Calculated properties

According to RPBE, the rearranged defect that began as C on Al's site in Al6Re (space group Cmcm) (begun on the 8e Al site) (remark: not checked against measurements; a host atom left its site as it relaxed) has a defect formation energy relative to the lowest-energy C site at the Al-rich limit where a native defect becomes spontaneous of 2.24 eV, a defect formation energy relative to the lowest-energy C site at the Re-rich limit where a native defect becomes spontaneous of 0.89 eV and an E_f − E_f,min for C sites at mid-range chemical potentials of 1.10 eV.
At the rev-vdW-DF2 level, the reaction N2H4* → NH2NH* + H* on Rh(111) precovered with 1.3 (Cp) per nm² (1.57 nm² cell) (remark: this method missed its lab check on clean surfaces' barriers; the clean surface's cell may differ in width) shows a coverage-induced shift of the transition-state energy from its clean-surface value, both relative to the gas phase of 0.17 eV.
At the detailed balance with unit sticking on optB88-vdW//rev-vdW-DF2 level, HF adsorbed on Al/Cu-terminated η2-CuAl(001) (axes b < c < a) (remark: the same calculation in rev-vdW-DF2 missed its lab check on binding energies) shows a log10 k_des (s⁻¹) at 200 °C of 10.6, a log10 k_des (s⁻¹) at 300 °C of 11.3 and a log10 k_des (s⁻¹) at 400 °C of 11.8.
At the BEEF-vdW on rescaled rev-vdW-DF2 geometries level, Si-terminated MnP-type RhSi(011) with one Si atom replaced by Pd at a depth of 4.2 Å (unit cell with b < a < c) (remark: the same calculation in rev-vdW-DF2 missed its lab check on pure metals) shows a formation energy of substitutional Pd on the Si site (referenced to the elemental solids) of 2.91 eV.
At the r²SCAN level, F trapped at a vacancy in Au (space group Fm-3m) (F next to 12 Au) (remark: not checked against measurements) shows an interstitial F–vacancy binding energy without zero-point correction (positive = attractive) of 1.35 eV.
At the r²SCAN level, a pair made of a substitutional In impurity at the Zn site and the Se vacancy in ZnSe (q = -1) (remark: such values missed their lab check, which had only other elements) shows a Zn 2p initial-state CLS (binding-energy scale, perfect-crystal reference) of one atom at a distance of 2.8 Å from the defect centre of -0.18 eV, a Se 3d initial-state CLS (binding-energy scale, perfect-crystal reference) of one atom at a distance of 2.9 Å from the defect centre of -0.42 eV, an initial-state Zn 2p core-level binding-energy shift relative to the perfect crystal, averaged over 2 atoms 2.9 Å from the defect center of -0.52 eV, an initial-state Se 3d core-level binding-energy shift relative to the perfect crystal, averaged over 2 atoms 3.0 Å from the defect center of -0.43 eV, an initial-state Se 3d core-level binding-energy shift relative to the perfect crystal, averaged over 2 atoms 4.0 Å from the defect center of -0.45 eV and an initial-state Zn 2p core-level binding-energy shift relative to the perfect crystal, averaged over 2 atoms 4.1 Å from the defect center of -0.28 eV.
At the r²SCAN on r²SCAN+rVV10 geometries level, an O atom (in COS; bonded to C, and to Si of the surface; accepting an H bond from O) of reacted COS (turned into C2H3OS (with CH3 from the slab, on Si)) on α-cristobalite SiO2(101) with 2.4 OSiMe3 and 2.4 OH per nm² (coverage 0.61 per nm²) (remark: one of several forms of this termination; other products may be lower) shows a ground-state partial charge on O from Bader analysis of -1.38 e, a net Bader charge of the core-ionized oxygen atom, core-hole charge included of -0.81 e and an adsorbate Bader electron gain in the core-hole state (overstates charge transfer) of 0.33.
At the r²SCAN with HSE06 band edges level, a substitutional Pd impurity at the B site in cubic BP (remark: less sure for a partly filled d or f shell; a charge may not be stable) shows a trap level E_t − E_v (2+/1+) of 0.15 eV and a trap depth E_c − E_t (2+/1+) of 1.81 eV.